{"formula": "H2S/β-Si3N4(0001) with 6.0 nm⁻² Si–H and 6.0 nm⁻² NH", "case": "coverage 0.67 per nm², intact", "xc": "RPA@PBEsol//r2SCAN+rVV10", "remark": "not checked against measurements", "adsorption energy (negative if bound) [eV]": -0.19}
{"formula": "SiMe3(NMe2) adsorbed on bare α-Al2O3(0001)", "case": "coverage 0.73 per nm², intact", "xc": "HSE06-D3//r2SCAN+rVV10", "remark": "not checked against measurements", "adsorption energy (negative if bound) [eV]": -2.55}
{"formula": "atomic F on Ir(111)", "xc": "RPBE//rev-vdW-DF2", "remark": "the same calculation in rev-vdW-DF2 missed its lab check", "adsorption energy E_ads (negative = bound) [eV]": -3.18, "ΔE_form (ref. HF(g) and H2(g)) [eV]": 0.50}
{"formula": "CH4 on the Al/Sc-terminated (111) surface of Al3Sc", "xc": "rev-vdW-DF2", "remark": "this method missed its lab check", "adsorption energy E_ads (negative = bound) [eV]": -0.19}
{"formula": "HNEt2 adsorbed on bare C54-TiSi2(001)", "case": "coverage 0.64 per nm², intact", "xc": "rev-vdW-DF2", "remark": "not checked against measurements; the thin slab distorts; the surface is metastable, as it has a lower form", "adsorption energy (negative if bound) [eV]": -1.37}
{"formula": "benzotriazole adsorbed on hydroxylated anatase TiO2(001), with 4.7 terminal OH per nm²", "case": "coverage 0.78 per nm², intact", "xc": "r2SCAN+rVV10", "remark": "not checked against measurements; the real surface's reconstruction is left out", "adsorption energy (negative if bound) [eV]": -1.14}
{"formula": "SrO-terminated tetragonal SrTiO3(001), hydroxylated with 3.3 two-Sr-bridging OH and 3.3 lattice OH per nm², with H2S adsorbed", "case": "coverage 0.83 per nm², intact", "xc": "HSE06-D3//r2SCAN+rVV10", "remark": "not checked against measurements; the real surface's reconstruction is left out; the surface is metastable, as it has a lower form; at best metastable, as a reacted form is lower in r2SCAN+rVV10", "adsorption energy (negative if bound) [eV]": -0.73}
{"formula": "acetylacetone (enol) adsorbed on bare monoclinic HfO2(-111)", "case": "coverage 0.76 per nm², intact", "xc": "RPA+rSE@PBEsol//r2SCAN+rVV10", "remark": "not checked against measurements; at best metastable, as a reacted form is lower in r2SCAN+rVV10", "adsorption energy (negative if bound) [eV]": -2.24}
{"formula": "SiMe2(NMe2)2 adsorbed on amorphous SiO2 with 4.1 F per nm²", "case": "coverage 0.69 per nm², intact", "xc": "r2SCAN+rVV10", "remark": "not checked against measurements; one small patch, and a learned potential made the glass; the surface is metastable, as it has a lower form", "adsorption energy (negative if bound) [eV]": -0.68}
{"formula": "TaCl4 adsorbed on the Al-terminated Al3Ta(110) surface", "xc": "RPBE//rev-vdW-DF2", "remark": "the same calculation in rev-vdW-DF2 missed its lab check; the program warned about an electronic state", "adsorption energy E_ads (negative = bound) [eV]": -1.90, "formation energy (reference species: Ta(s), HCl(g), H2(g)) [eV]": -4.28}
{"formula": "trimethylchlorosilane adsorbed on clean Cu2O(111)", "case": "coverage 0.81 per nm², intact", "xc": "r2SCAN+rVV10", "remark": "not checked against measurements; at best metastable, as a reacted form is lower in r2SCAN+rVV10", "adsorption energy (negative if bound) [eV]": -1.04}
{"formula": "BuSH adsorbed on TiN(111), with a full layer of O in the places of the next N, and H on one O in three", "case": "coverage 1.08 per nm², intact", "xc": "r2SCAN+rVV10", "remark": "not checked against measurements; an idealized termination", "adsorption energy (negative if bound) [eV]": -0.87}